Simulation summary

Within DFT-PBEsol, C₄H₁₀Cl₂N₆O₄Zn (P2₁/c) (at 8 GPa) (remark: without LO-TO splitting) is found to have a highest zone-center phonon frequency of 3413 cm⁻¹.
Within DFT (r2SCAN), YMn₂Co₂ (I4/mmm) (remark: not the ground state; doubtful: it includes the strain energy of another functional's geometry) is found to have a formation energy of 0.10 eV per atom.
VPt₇ (Fm3̄m) was studied in DFT (LDA) (remark: doubtful: it includes the strain energy of another functional's geometry), where its formation energy equals -0.17 eV per atom.
Within PET-MAD-S 1.6 (machine-learned potential), Sc₂Nb₂Fe₂SiGe₃ (Cm) (+1.5% biaxial strain in the (100) plane, other dimensions held) is found to have an energy relative to the unstrained cell of 6.410 meV/atom and a mean in-plane stress, positive in tension of 4.157 GPa.
Ta₃Sc₂S₆ (R32) was studied in DFT-PBEsol, where its density of states within about 0.4 eV of the Fermi level equals 0.606 states/eV per atom.
Within optB88-vdW, Sr (Im-3m) (-0.75% biaxial strain in the (111) plane) is found to have a density of states within about 0.2 eV of the Fermi level of 1.032 states/eV per atom, a mean Fermi velocity of 3.122 10⁵ m/s, an energy relative to the unstrained cell of 0.627 meV/atom and a mean in-plane stress, positive in tension of -0.255 GPa.
Ag₂PbGeO₄ (P6̄m2) was studied in DFT (r2SCAN), where its calculated band gap equals 0.61 eV.
ScIrCoB₂ (I4̄m2) was studied in DFT (r2SCAN), where its formation energy equals -0.68 eV per atom.
Within optB86b-vdW, Fe₂CoMn₃ (P2/m) (-1.5% biaxial strain in the (010) plane) is found to have a net magnetic moment of 0.00 μB per atom.
Sn₄Pb₂STe₅ (P3m1) was studied in hybrid DFT (HSE06) (remark: doubtful: the cells may differ in a second way, such as a distortion that only some of them made, so their differences needn't come from the stated change), where its calculated band gap equals 0.38 eV.
Within HSE03, Ni₂CuSn (Fm3̄m) (+1% uniaxial strain along [110]) is found to have a density of states within about 0.2 eV of the Fermi level of 0.394 states/eV per atom, a mean Fermi velocity of 8.538 10⁵ m/s, an energy relative to the unstrained cell of 0.421 meV/atom and a uniaxial stress, positive in tension of 0.685 GPa.
TiNb₅Ga₂C₂ (Amm2) (on the lattice of Zr5TiGa2C2) was studied in AM05, where its density of states within about 0.2 eV of the Fermi level equals 0.544 states/eV per atom.
4Hb-TaS₂ (-1.5% uniaxial strain along [1-100]) was studied in r2SCAN+D3(BJ), where its lattice constant c equals 23.85 Å, its density equals 7.133 g/cm³, its mean distance to the nearest neighbour equals 2.454 Å, its shortest distance from S to its first shell of neighbours equals 2.450 Å, its longest distance from S to its first shell of neighbours equals 2.471 Å and its mean transverse strain equals 0.308 %. When unstrained TaS2 (4Hb, P63/mmc) is measured, a = 3.332, c = 23.62 Å. When unstrained TaS2 (trigonal) is measured, the density is 7.1 g/cm³ (powder, pyknometric).
cubic LaAlO₃ (Pm3̄m) (+1% biaxial strain in the (001) plane) was studied in PBEsol+D3(BJ), where its calculated band gap equals 3.25 eV. Experimentally, unstrained LaAlO3 (perovskite) has a band gap of 5.6 eV (d-state bandgap).
Ti3NbRu2 (P4/mmm) was studied in PET-OMat-S (machine-learned potential), where its formation energy equals -0.49 eV per atom.
Within MS0, In₂Ga₂Sb₃As (R3m) is found to have a formation energy of -0.12 eV per atom.